Compound & System & Functional & Remark & Result \\
\hline
amorphous HfO$_2$ surface bearing 6.7 OH groups per nm² & reaction CoCp(CO)2 → Co(C5H5)(CO)* + CO (CoCp(CO)2 = dicarbonyl(cyclopentadienyl)cobalt), 1.19 nm² surface unit cell & optB88-vdW//r²SCAN+rVV10 & r2SCAN+rVV10 missed its lab check on barriers; a higher saddle may lie on the way; one patch of a glass that a learned potential made; other bonds change too; the saddle may be that of another motion & transition-state energy relative to the adsorbed state 1.59 eV; apparent barrier (transition state vs. separated reactants) 0.56 eV \\
clean (100)-oriented TiN surface & (1,3-cyclohexadiene)(p-cymene)ruthenium adsorbed on a full inhibitor layer of acetic acid (bound by AcOH → C2H3O2* + ½ H2; 5.6 per nm²), 1.78 nm² surface unit cell & optB88-vdW//r²SCAN+rVV10 & not checked against measurements & ΔE$_{ads}$ for the molecularly adsorbed state (negative = stable) -0.83 eV \\
bare W(110) & reaction Hf(MeCp)2Me2 → C14H19Hf* + H* (by C-H scission; Hf(MeCp)2Me2 = dimethylbis(methylcyclopentadienyl)hafnium) at a full inhibitor layer of acetic acid (bound by AcOH → C2H3O2* + ½ H2; 7.4 per nm²), less one molecule per cell,, 1.48 nm² cell, gas at 10 Pa & transition-state theory on rev-vdW-DF2//r²SCAN+rVV10 & not checked against measurements; a product has no bond to the surface, and might desorb; with estimated vibrations & log k$_b$ (base 10, backward reaction, s⁻¹) at 250 °C -0.9 \\
dried amorphous SiO2, with strained, exposed Si and 1.4 free OH per nm² & reaction O-H* + Hf(MeCp)2Me(OMe) → O-Hf(MeCp)2Me* + MeOH (Hf(MeCp)2Me(OMe) = methoxo(methyl)bis(methylcyclopentadienyl)hafnium), 1.45 nm² cell & HSE06-D3(BJ)//r²SCAN+rVV10 & not checked against measurements; one patch of a glass that a learned potential made; the slab has a lower form & net reaction energy with reactants and products at infinite separation -1.12 eV \\